In4NP2As (R3m) by GFN1-xTB (tight binding) -> B_0 61 GPa
ScLa3C (Pm-3m) by PET-MAD-S 1.6 (machine-learned potential) -> B_0 38 GPa
Co4VSi10 (I4/mmm) by MACE-MPA-0 (machine-learned potential) -> B_0 156 GPa
matlockite PbFCl (P4/nmm) by revPBE+D3(BJ) -> B_0 53 GPa
nickel germanide (Pm-3m) by r2SCAN -> B_0 151 GPa
Sr3PCl3 (Pm-3m) by PBEsol -> B_0 37 GPa
HfCd2GeO6 (R3) by PET-MAD-S 1.6 (machine-learned potential) -> B_0 161 GPa
MgKAs (P4/nmm) by PBEsol -> B_0 29 GPa
ordered Cd0.2Zn0.8S0.2Se0.8 (R3m) by PET-OMAD-S (machine-learned potential) -> B_0 61 GPa
tungsten trisulfide (Pm-3m) by PET-MAD-S 1.6 (machine-learned potential) -> B_0 120 GPa
Pb2MgSeTe2 (P-3m1) by PBE -> B_0 44 GPa
NbTi2N3 (I4/mmm) by PET-OMAD-S (machine-learned potential) -> B_0 258 GPa
cubic strontium titanate by WC -> B_0 186 GPa; vs experimental value: bulk modulus = 173.3 GPa (cubic perovskite)
ordered Mg0.5Cd0.25Zn0.25O (Pm) by MACE-MPA-0 (machine-learned potential) -> B_0 102 GPa
Ni2PdTiSi8 (Cmmm) by PET-OMat-S (machine-learned potential) -> B_0 125 GPa
ScMgS2I (I-4m2) by PBEsol -> B_0 53 GPa
SnZrMg4O8 (P2/m) by PBEsol -> B_0 141 GPa
W3Re (P2/m) by EAM (force field) -> B_0 443 GPa
nickel by PBEsol (remark: doubtful) -> B_0 228 GPa; vs experimental value: bulk modulus = 177.3 GPa (fcc)
Al2Ga2B3As7 (I-4m2) by PBEsol -> B_0 92 GPa
HfSi4C5 (I-4m2) by PET-MAD-S 1.6+D3(BJ) (machine-learned potential) (remark: doubtful: the cell is unstable against strain in DFT) -> B_0 200 GPa
In2Au (Fm-3m) by PBEsol -> B_0 73 GPa
GeSi7 (Pmm2) by GFN1-xTB (tight binding) -> B_0 83 GPa
Zn2Be (Amm2) by MACE-MPA-0 (machine-learned potential) -> B_0 87 GPa